Simulation summary

An O atom (bonded to 3 Ga; 2.68 Å from the defect) at an O vacancy holding one H (charge -1; as H on metal; the missing O was bonded to 2 Ga and 1 Zn; nearest metals Ga at 1.6 Å, Zn at 1.8 Å, Ga at 3.1 Å, Zn at 3.4 Å and Ga at 3.5 Å) in amorphous Ga-Zn oxide (Ga:Zn = 2:1) was studied in LAK on r2SCAN geometries (remark: such values missed their lab check; a learned potential made the glass; metals trap two of the electrons), where its C_Q (e²qQ/h) of ¹⁷O equals 5.52 MHz.